| Formula | Space group | Theory | cv at 298 K [J/(g K)] |
|---|---|---|---|
| Sr2MgSb2 | Cmc21 | r2SCAN+rVV10 | 0.271 |
| monoclinic NbV3O8 | Cm | r2SCAN+U | 0.590 |